{"formula": "YbGa₂", "sg": "P6/mmm", "xc": "r2SCAN", "shear modulus [GPa]": 38.3, "Young's modulus [GPa]": 93.1, "Poisson ratio": 0.22, "density [g/cm³]": 8.47, "hydrostatic bulk modulus [GPa]": 41.7, "universal anisotropy index": 4.5}
{"formula": "Sr₂Mg₂Sb₃", "sg": "C2/m", "xc": "r2SCAN+rVV10", "volume [Å³/atom]": 31.1}